Calculated properties

LAK on r²SCAN geometries predicts that an O atom (of a hydroxyl; neighbours In at 2.19 Å (which has 6 O), In at 2.21 Å (5 O), In at 2.30 Å (5 O); H at 0.971 Å; 0.97 Å from the defect) at an O vacancy holding two H (charge +2; as one H on metal and a hydroxyl; the missing O was bonded to 2 Ga and 1 Zn; nearest metals Ga at 2.0 Å, Zn at 2.1 Å, Ga at 2.5 Å, Ga at 3.1 Å and In at 3.4 Å) in a-InGaZnO$_{4}$ (remark: such values missed their lab check; a learned potential made the glass) has a nuclear quadrupole coupling constant C_Q of ¹⁷O of -6.09 MHz and an asymmetry parameter η of the electric field gradient tensor of 0.31.
r²SCAN with HSE06 band edges gives Ge$_{\mathrm{Ti}}$ in rutile titania (space group P4$_{2}$/mnm) (under the most favourable growth conditions for the dopant, Δμ_Ge = -3.25 eV and Δμ_Ti = -7.76 eV relative to the elemental phases) (remark: not checked against measurements) a formation energy E$_{f}$ of the defect with charge +2 for a Fermi level at the top of the valence band of 0.15 eV, a formation energy E$_{f}$ of the defect with charge 0 for a Fermi level at the top of the valence band of 0.19 eV and a formation energy (E$_{F}$ = E$_{g}$/2) of 0.19 eV.